1. MgNiO3 (R-3): r²SCAN density 4.68 g/cm³, formation energy with respect to competing phases 16 meV atom⁻¹, cohesive energy (E_coh) 4.72 eV/atom
2. Tl4V2O7 (P-3m1): r²SCAN density 7.21 g/cm³, formation energy with respect to competing phases -18 meV atom⁻¹, cohesive energy (E_coh) 4.76 eV/atom; vs experimental value: Tl4V2O7 (phase not stated): density 8.21 g/cm³ (292 K)
3. Th2Te5 (I4/mmm): r2SCAN+rVV10 density 8.22 g/cm³, formation energy with respect to competing phases 183 meV atom⁻¹, cohesive energy (E_coh) 4.69 eV/atom, density of states at the Fermi level 0.39 per eV per atom
4. KYGeS4 (P21): r²SCAN density 3.05 g/cm³, formation energy with respect to competing phases -19 meV atom⁻¹, cohesive energy (E_coh) 4.40 eV/atom
5. ThBeSi (I41md): r2SCAN+rVV10 density 7.82 g/cm³, formation energy with respect to competing phases 30 meV atom⁻¹, cohesive energy (E_coh) 5.68 eV/atom, density of states at the Fermi level 0.07 per eV per atom
6. Li5Ti3Ge2B5O20 (P1): r²SCAN density 3.18 g/cm³, formation energy with respect to competing phases 49 meV atom⁻¹, cohesive energy (E_coh) 5.95 eV/atom
7. La4Yb (R-3m): LDA density 7.65 g/cm³, density of states at the Fermi level 1.68 per eV per atom
8. CsTlSe (P3m1): r2SCAN+rVV10 density 5.87 g/cm³, formation energy with respect to competing phases 68 meV atom⁻¹, cohesive energy (E_coh) 2.82 eV/atom